DFT results

compound & space group & method & remark & formation energy [eV/atom] \\
\hline
orthorhombic Cr₂SbBr₂I & No. 25 & PET-OMat-S (machine-learned potential) & doubtful: it includes the strain energy of another functional's geometry & -0.35 \\